Calculated properties

## cubic YGa3N4 (P-43m), neutral gallium on the yttrium site (GaY), periodic cell with 32 atoms
RPBE results
calculated largest eigenvalue gap in the neighborhood of the Fermi level: 1.395 eV
calculated electronic gap between occupied and empty levels: 1.395 eV

## monoclinic SbBr3 (antimony(III) bromide) (C2/m), atomically thin sheet, 2-layer-thick film
PBE+D3 results
EA: 4.23 eV